Calculated properties

r2SCAN+rVV10 run on H-covered Ag(111) at a coverage of 4.6 H atoms/nm², starting from the clean surface, 0.86 nm² cell (remark: from a provisional projection) finished: baseline mean ICOHP per surviving Ag–Ag back bond, prior to modification, surface Ag that goes on to bond 1 added H = -0.62 eV, avg. ICOHP (Ag–Ag back bonds, intact), after modification, surface Ag bound to 1 added H = -0.59 eV